Simulation summary

At the r2SCAN on HSE06 geometries level, the point defect Cu$_\text{Hf}$ in baddeleyite-type HfO$_2$ (charge +1, spin 1, about C1 symmetry, nucleus: O with 3 Hf at 2.03 to 2.17 Å, 2.82 Å from the atom with the most spin) (remark: a lower, rearranged state exists; the ground state is unsure; in a test radical the isotropic part was over 25% off the all-electron value) shows an isotropic part of the ¹⁷O hyperfine tensor of -3.19 MHz and an anisotropic ¹⁷O hyperfine coupling constant b (A∥ = a + 2b) of -3.39 MHz.
According to r2SCAN+rVV10, a free-standing (110) film of 3 cation layers cut from non-polar orthorhombic (Pbcn) Hf0.5Zr0.5O2 (indexed on a 5.0 × 5.7 × 5.2 Å cell, Hf and Zr in alternate planes, bare) (remark: not checked against measurements) has a cation Bader charge averaged over cation layer 1 on both sides (layer 1 = outermost) of 2.63 e and a cation Bader charge averaged over cation layer 2 on both sides (layer 1 = outermost) of 2.68 e.